ZrN (space group Fm-3m), interstitial O, under 1 bar of O2, if no compound forms by PBEsol on rescaled r²SCAN geometries (remark: not checked against measurements; beyond the dilute limit, so only a formal value) -> log10 of the oxygen solubility (atoms per host atom) at 100 °C -0.6
TiC (space group Fm3̄m), oxygen interstitial defect, kick-out configuration with O on the C site, in equilibrium with 1 bar H₂O and 1 bar H₂, provided no compound precipitates by RPBE on rescaled r²SCAN geometries (remark: not checked against measurements) -> log10 of the oxygen solubility (atoms per host atom) at 100 °C -20.8, log10 of the oxygen solubility (atoms per host atom) at 400 °C -12.1, log10 of the oxygen solubility (atoms per host atom) at 800 °C -8.0
Ti3SiC2 (space group P63/mmc), interstitial O, O takes a site of C and pushes that atom out, under 1 bar of O2, if no compound forms by RPBE on rescaled r²SCAN geometries (remark: not checked against measurements; the lowest interstitial has a host atom off its site, which may take a high barrier to reach; beyond the dilute limit, so only a formal value) -> log10 of the oxygen solubility (atoms per host atom) at 100 °C 23.6, log10 of the oxygen solubility (atoms per host atom) at 400 °C 11.1, log10 of the oxygen solubility (atoms per host atom) at 800 °C 5.3